Calculated properties

RaCd2As2 (P63/mmc) by HSE06 => cell volume per atom 28.7 A^3/atom
Sr2MgUO6 (I4/m) by PBE => cell volume per atom 14.1 A^3/atom
WIrPt2 (Pmmn) by r2SCAN => density 21.23 g/cm^3, energy above the convex hull of competing phases 89 meV atom⁻¹, energy of cohesion 6.85 eV/atom, density of states at the Fermi level 0.72 per eV per atom
AgCrSbS4 (Imma) by r2SCAN => largest local moment 2.59 μB, spontaneous magnetization 0.17 T, abs((N_↑ − N_↓)/(N_↑ + N_↓)) at EF 3 %, energy gain of the FM state over the most stable alternative spin configuration 64 meV per magnetic atom